DFT results

Crystal & System & Functional & Remark & Result \\
\hline
amorphous SiO$_{2}$ with 4.1 OH per 100 Å² of surface & tetrakis(ethylmethylamido)hafnium adsorbed on a full inhibitor layer of butylphosphonic acid (bound by BuPO3H2 + OH* → PC4H10O3* + H2O; 3.4 per nm²), less one molecule per cell,, in-plane cell area 1.45 nm², pressure of the gas 10 Pa & transition-state theory on HSE06-D3(BJ)//r²SCAN+rVV10 & not checked against measurements; one patch of a glass that a learned potential made; the slab has a lower form; with estimated vibrations & log10 of the equilibrium fractional coverage of the molecular (non-dissociated) precursor state at 250 °C, ignoring its reactions -6.5 \\
bare TiN(100) & H2O adsorbed on a full inhibitor layer of ethanol (bound by EtOH → C2H5O* + ½ H2; 6.7 per nm²), 1.78 nm² cell, gas at 10 Pa & transition-state theory on optB88-vdW//r²SCAN+rVV10 & r2SCAN+rVV10 missed its lab check on layers' densities and losses; the reference surface relaxed to a lower form & log10 of the equilibrium fractional coverage of the molecular (non-dissociated) precursor state at 250 °C, ignoring its reactions -4.3 \\
amorphous TiO$_{2}$ with 4.1 OH per 100 Å² of surface & bis(acetylacetonato)dioxomolybdenum adsorbed, in-plane cell area 1.46 nm², pressure of the gas 10 Pa & transition-state theory on ωB97M-V//r²SCAN+rVV10 & not checked against measurements; a lower, reacted state exists; one patch of a glass that a learned potential made & log10 of the equilibrium fractional coverage of the molecular (non-dissociated) precursor state at 250 °C, ignoring its reactions -1.0 \\
amorphous Al$_{2}$O$_{3}$ with 7.2 OH per 100 Å² of surface & WF6 adsorbed, in-plane cell area 1.11 nm², pressure of the gas 10 Pa & transition-state theory on ωB97M-V//r²SCAN+rVV10 & not checked against measurements; includes a surface proton's move; one patch of a glass that a learned potential made; the slab has a lower form & log10 of the equilibrium fractional coverage of the molecular (non-dissociated) precursor state at 250 °C, ignoring its reactions 0.0 \\
adsorbate-free amorphous HfO$_{2}$ & tetrakis(ethylmethylamido)hafnium adsorbed, in-plane cell area 1.19 nm², pressure of the gas 10 Pa & transition-state theory on optB88-vdW//r²SCAN+rVV10 & not checked against measurements; crowded by its periodic images; one patch of a glass that a learned potential made; the adsorbed molecule has a nearly broken bond & log10 of the equilibrium fractional coverage of the molecular (non-dissociated) precursor state at 250 °C, ignoring its reactions 0.0 \\
bare W(110) & tetrakis(tert-butoxo)hafnium adsorbed on a full inhibitor layer of 3-hexyne (bound by hexyne → C6H9* + ½ H2; 3.4 per nm²), less one molecule per cell,, 1.48 nm² cell, gas at 10 Pa & transition-state theory on rev-vdW-DF2//r²SCAN+rVV10 & not checked against measurements; its electronic state is in doubt; with estimated vibrations & log10 of the equilibrium fractional coverage of the molecular (non-dissociated) precursor state at 250 °C, ignoring its reactions -9.4 \\
native copper oxide modeled as Cu$_{2}$O(100) with 5.6 bridging OH nm⁻² & MoCl5 adsorbed on a full inhibitor layer of butanethiol (bound by BuSH + OH* → C4H9S* + H2O; 5.6 per nm²), less one molecule per cell,, in-plane cell area 1.43 nm², pressure of the gas 10 Pa & transition-state theory on HSE06-D3(BJ)//r²SCAN+rVV10 & not checked against measurements; its electronic state is in doubt; with estimated vibrations & log10 of the equilibrium fractional coverage of the molecular (non-dissociated) precursor state at 400 °C, ignoring its reactions -2.2 \\
amorphous Ta$_{2}$O$_{5}$ with 4.7 OH per 100 Å² of surface & bis(cyclopentadienyl)ruthenium adsorbed, in-plane cell area 1.27 nm², pressure of the gas 10 Pa & transition-state theory on HSE06-D3(BJ)//r²SCAN+rVV10 & not checked against measurements; one patch of a glass that a learned potential made; the slab has a lower form & log10 of the equilibrium fractional coverage of the molecular (non-dissociated) precursor state at 250 °C, ignoring its reactions -1.0 \\
clean (111) surface of copper & MoO2Cl2 adsorbed, in-plane cell area 0.88 nm², pressure of the gas 10 Pa & transition-state theory on rev-vdW-DF2//r²SCAN+rVV10 & this method missed its lab check on desorption & log10 of the equilibrium fractional coverage of the molecular (non-dissociated) precursor state at 250 °C, ignoring its reactions -5.0 \\
clean (0001) surface of ruthenium & tetrakis(dimethylamido)hafnium adsorbed on a full inhibitor layer of 3-hexyne (bound by hexyne → C6H9* + ½ H2; 3.2 per nm²), in-plane cell area 1.57 nm², pressure of the gas 10 Pa & transition-state theory on optB88-vdW//r²SCAN+rVV10 & not checked against measurements; with estimated vibrations & log10 of the equilibrium fractional coverage of the molecular (non-dissociated) precursor state at 250 °C, ignoring its reactions -5.8 \\
hydroxylated monoclinic ZrO$_{2}$(-111) with 4.5 bridging OH nm⁻² & (ethylcyclopentadienyl)(pyrrolyl)ruthenium adsorbed, in-plane cell area 1.33 nm², pressure of the gas 10 Pa & transition-state theory on r²SCAN+rVV10 & not checked against measurements & log10 of the equilibrium fractional coverage of the molecular (non-dissociated) precursor state at 250 °C, ignoring its reactions -0.2 \\
amorphous Si3N4 with 4.3 NH2 and 4.3 NH per nm² & tricarbonyl(cycloheptatriene)molybdenum adsorbed on a full inhibitor layer of acetylacetone (enol) (bound by Hacac + NH2* → C5H7O2* + NH3; 3.4 per nm²), less one molecule per cell,, 1.16 nm² cell, gas at 10 Pa & transition-state theory on optB88-vdW//r²SCAN+rVV10 & not checked against measurements; one patch of a glass that a learned potential made; the slab has a lower form; with estimated vibrations & log10 of the equilibrium fractional coverage of the molecular (non-dissociated) precursor state at 250 °C, ignoring its reactions -4.7 \\
clean (001) surface of C54-type TiSi$_{2}$ & HfCl4 adsorbed on a full inhibitor layer of 3-hexyne (bound by hexyne → C6H9* + H*; 2.6 per nm²), in-plane cell area 1.57 nm², pressure of the gas 10 Pa & transition-state theory on optB88-vdW//r²SCAN+rVV10 & not checked against measurements; the slab has a lower form; with estimated vibrations & log10 of the equilibrium fractional coverage of the molecular (non-dissociated) precursor state at 250 °C, ignoring its reactions -8.2 \\